First-principles data

IrF5/Ir(211) by RPBE//rev-vdW-DF2 (remark: the same calculation in rev-vdW-DF2 missed its lab check on binding energies) -> Gibbs adsorption energy within the harmonic approximation at 200 °C and 10 Pa -1.40 eV, Gibbs adsorption energy within the harmonic approximation at 300 °C and 10 Pa -1.09 eV, Gibbs adsorption energy within the harmonic approximation at 400 °C and 10 Pa -0.79 eV
Al(N(CH3)2)(C2H5)2* on Al-terminated Al3Ta(110) by optB88-vdW//rev-vdW-DF2 (remark: the same calculation in rev-vdW-DF2 missed its lab check on binding energies; some starts fell apart, so it may be short-lived) -> Gibbs adsorption energy within the harmonic approximation at 200 °C and 10 Pa -0.53 eV, Gibbs adsorption energy within the harmonic approximation at 300 °C and 10 Pa -0.21 eV, Gibbs adsorption energy within the harmonic approximation at 400 °C and 10 Pa 0.11 eV
MoO2Br2 adspecies on the Si termination of Mo3Si(110) by rev-vdW-DF2 (remark: this method missed its lab check on binding energies) -> Gibbs adsorption energy within the harmonic approximation at 200 °C and 10 Pa -1.90 eV, Gibbs adsorption energy within the harmonic approximation at 300 °C and 10 Pa -1.60 eV, Gibbs adsorption energy within the harmonic approximation at 400 °C and 10 Pa -1.30 eV
POF3/Co(0001) by r2SCAN+rVV10//rev-vdW-DF2 (remark: the same calculation in rev-vdW-DF2 missed its lab check on binding energies; some starts fell apart, so it may be short-lived) -> Gibbs adsorption energy within the harmonic approximation at 200 °C and 10 Pa 0.66 eV, Gibbs adsorption energy within the harmonic approximation at 300 °C and 10 Pa 0.88 eV, Gibbs adsorption energy within the harmonic approximation at 400 °C and 10 Pa 1.10 eV
SiH2Br2 adsorbed on Si-terminated NbSi2(10-12) by rev-vdW-DF2 (remark: this method missed its lab check on binding energies; some starts fell apart, so it may be short-lived) -> Gibbs adsorption energy within the harmonic approximation at 200 °C and 10 Pa 0.20 eV, Gibbs adsorption energy within the harmonic approximation at 300 °C and 10 Pa 0.46 eV, Gibbs adsorption energy within the harmonic approximation at 400 °C and 10 Pa 0.72 eV
CH3Cl adsorbed on Si-terminated PtSi(011) (axes b < a < c) by rev-vdW-DF2 (remark: this method missed its lab check on binding energies) -> Gibbs adsorption energy within the harmonic approximation at 200 °C and 10 Pa 0.71 eV, Gibbs adsorption energy within the harmonic approximation at 300 °C and 10 Pa 0.91 eV, Gibbs adsorption energy within the harmonic approximation at 400 °C and 10 Pa 1.11 eV
CH2CHCHO adsorbed on Cu(111) by r2SCAN+rVV10//rev-vdW-DF2 (remark: the same calculation in rev-vdW-DF2 missed its lab check on binding energies) -> Gibbs adsorption energy within the harmonic approximation at 200 °C and 10 Pa 0.03 eV, Gibbs adsorption energy within the harmonic approximation at 300 °C and 10 Pa 0.30 eV, Gibbs adsorption energy within the harmonic approximation at 400 °C and 10 Pa 0.57 eV
CH3CCC(CH3)O adsorbed on Ru/Si-terminated CsCl-type RuSi(110) by optB88-vdW//rev-vdW-DF2 (remark: the same calculation in rev-vdW-DF2 missed its lab check on binding energies) -> Gibbs adsorption energy within the harmonic approximation at 200 °C and 10 Pa -1.01 eV, Gibbs adsorption energy within the harmonic approximation at 300 °C and 10 Pa -0.68 eV, Gibbs adsorption energy within the harmonic approximation at 400 °C and 10 Pa -0.36 eV